| formula | symmetry | case | theory | result |
|---|---|---|---|---|
| tetragonal SnZn₂Te₄ | P4̄2m, tetragonal | - | PBEsol | enthalpy of formation -0.25 eV per atom |
| Sc2Ag3 | I4/mmm | at 7.5 GPa | HSE06 | calculated electronic band gap 0.00 eV |
| LiGaSe2 | P-4m2 | - | r2SCAN | CBM effective mass 0.19 mₑ |
| rhombohedral CdSbAs | R3m, rhombohedral | - | PET-OMat-S (machine-learned potential) | maximum zone-centre vibrational frequency of the computational cell 160.1 cm-1 |